amorphous SiN:H network in which H makes up 20% of the atoms (Si44N62H26 cell), one HF molecule, at one supercell's bottleneck, ringed by 8 Si and 8 N atoms and centred 1.42 Å from the nearest atom of the empty host, with a closest H–N contact of 1.31 Å; PBE0-D3(BJ) on r²SCAN+rVV10 geometries (remark: not checked against measurements; the glass is a bond-switching model; for the intact gas, which may also react with the glass; one of the path's saddles is unconfirmed, so the barrier may be too low); barrier to permeation (highest point of the easiest path through the glass, relative to the free gas): 0.28 eV; barrier to diffusion (highest point of the easiest path through the glass, relative to the lowest site): 0.96 eV
B/P co-doped amorphous silica (3 B and 2 P per 14 Si, Si28B6P4O75 supercell), one NO molecule, at one cell's bottleneck, in a ring of 5 Si, 1 B, 1 P and 7 O atoms, centred 2.21 Å from the nearest atom of the undisturbed glass, closest contact N to B 2.52 Å; PBE0-D3(BJ) on r²SCAN+rVV10 geometries (remark: not checked against measurements; the glass is a bond-switching model; the search can miss sites where the gas takes an electron or reacts); barrier to permeation (highest point of the easiest path through the glass, relative to the free gas): 0.56 eV; barrier to diffusion (highest point of the easiest path through the glass, relative to the lowest site): 0.81 eV
low-k organosilicate glass (SiCOH) with a 2:3 CH3:Si ratio (Si27C18O45H54 supercell), one Ne atom; r²SCAN+rVV10 (remark: not checked against measurements; the glass is a bond-switching model; in some cells a lower path may be missing, or the top is approximate, as no saddle converged); barrier to permeation (highest point of the easiest path through the glass, relative to the free gas, median over 5 cells): 0.02 eV; barrier to permeation with zero-point energy (highest point of the easiest path through the glass, relative to the free gas, median over 5 cells): 0.03 eV; barrier to diffusion (highest point of the easiest path through the glass, relative to the lowest site, median over 5 cells): 0.16 eV; barrier to diffusion with zero-point energy (highest point of the easiest path through the glass, relative to the lowest site, median over 5 cells): 0.17 eV
OSG (SiCOH) with one methyl group per three Si atoms (modeled as Si30C10O55H30), one triplet O2 molecule; rev-vdW-DF2 on r²SCAN+rVV10 geometries (remark: not checked against measurements; the glass is a bond-switching model; the search can miss sites where the gas takes an electron or reacts; in some cells what the saddle joins is unconfirmed, or the top is approximate, as no saddle converged); barrier to permeation (highest point of the easiest path through the glass, relative to the free gas, median over 5 cells): 0.36 eV; barrier to diffusion (highest point of the easiest path through the glass, relative to the lowest site, median over 5 cells): 0.57 eV
SiBCN (amorphous, 8 at% H, model formula Si28B24N54C8H10), one Ar atom, site: bottleneck of one cell, ring atoms: 3 Si, 4 B, 1 C, 6 N, center to nearest atom of undisturbed glass: 1.37 Å, closest contact: Ar–H 2.17 Å; r²SCAN on r²SCAN+rVV10 geometries (remark: not checked against measurements; the glass is a bond-switching model); barrier to permeation (highest point of the easiest path through the glass, relative to the free gas): 2.65 eV; barrier to diffusion (highest point of the easiest path through the glass, relative to the lowest site): 2.76 eV
carbon-doped oxide (SiCOH) with one CH3 per Si (amorphous Si22C22O33H66 model), one NH3 molecule, at the limiting aperture of a single model cell, centered 2.1 Å from the closest atom of the undeformed glass, with a nearest contact of 2.14 Å from diffusant H to network H; PBE0-D3(BJ) on r²SCAN+rVV10 geometries (remark: not checked against measurements; the glass is a bond-switching model; the gas only turns or shifts at the saddle; one of the path's saddles is unconfirmed, so the barrier may be too low; a lower path may be missing); barrier to permeation (highest point of the easiest path through the glass, relative to the free gas): -0.02 eV; barrier to diffusion (highest point of the easiest path through the glass, relative to the lowest site): 0.37 eV
SiO2 (amorphous, low density), one CO molecule, at one supercell's bottleneck, ringed by 8 Si and 8 O atoms and centred 2.4 Å from the nearest atom of the empty host, with a closest C–O contact of 2.61 Å; r²SCAN+rVV10 (remark: not checked against measurements; the glass is a bond-switching model); barrier to permeation (highest point of the easiest path through the glass, relative to the free gas): 0.41 eV; barrier to diffusion (highest point of the easiest path through the glass, relative to the lowest site): 0.67 eV; zero-point correction to the barrier to permeation: 0.05 eV
non-crystalline AlN, one H2 molecule, at one supercell's bottleneck, ringed by 3 Al and 3 N atoms and centred 1.74 Å from the nearest atom of the empty host, with a closest H–N contact of 1.70 Å; PBE0-D3(BJ) on r²SCAN+rVV10 geometries (remark: not checked against measurements; a learned potential made the glass; for the intact gas, which may also react with the glass); barrier to permeation (highest point of the easiest path through the glass, relative to the free gas): 4.23 eV; barrier to diffusion (highest point of the easiest path through the glass, relative to the lowest site): 3.79 eV
non-crystalline silicon oxycarbide containing 9 atom % C but no H (simulation cell Si42C10O64), one Xe atom, at one supercell's bottleneck, ringed by 7 Si and 7 O atoms and centred 2.31 Å from the nearest atom of the empty host, with a closest Xe–O contact of 2.70 Å; PBE0-D3(BJ) on r²SCAN+rVV10 geometries (remark: not checked against measurements; the glass is a bond-switching model); barrier to permeation (highest point of the easiest path through the glass, relative to the free gas): 2.53 eV; barrier to diffusion (highest point of the easiest path through the glass, relative to the lowest site): 3.02 eV
amorphous carbon hydrogenated to 36 at.% H (model composition C96H54), one NO molecule; r²SCAN on r²SCAN+rVV10 geometries (remark: not checked against measurements; the glass is a bond-switching model; the search can miss sites where the gas takes an electron or reacts; in some cells a lower path may be missing, or the barrier is only a lower bound for its path, or the gas reacts beyond the saddle); barrier to permeation (highest point of the easiest path through the glass, relative to the free gas, median over 5 cells): 1.50 eV; barrier to diffusion (highest point of the easiest path through the glass, relative to the lowest site, median over 5 cells): 1.34 eV
SiOCN (amorphous, 11 at% H, model formula Si40O40N18C10H14), one NH3 molecule, at one cell's bottleneck, in a ring of 8 Si, 2 C, 1 N and 5 O atoms, centred 2.22 Å from the nearest atom of the undisturbed glass, closest contact H to N 1.91 Å; r²SCAN on r²SCAN+rVV10 geometries (remark: not checked against measurements; the glass is a bond-switching model); barrier to permeation (highest point of the easiest path through the glass, relative to the free gas): 0.66 eV; barrier to diffusion (highest point of the easiest path through the glass, relative to the lowest site): 1.29 eV
non-crystalline HfO2, one Kr atom, at the diffusion-path bottleneck for a single cell, surrounding ring of 6 Hf and 6 O, nearest atom of the undisturbed glass 0.51 Å from the centre, closest gas–glass pair Kr–Hf at 2.55 Å; r²SCAN+rVV10 (remark: not checked against measurements; a learned potential made the glass; bonds of the glass change; one of the path's saddles is unconfirmed, so the barrier may be too low; a lower path may be missing); barrier to permeation (highest point of the easiest path through the glass, relative to the free gas): 6.42 eV; barrier to diffusion (highest point of the easiest path through the glass, relative to the lowest site): 3.83 eV; zero-point correction to the barrier to permeation: 0.03 eV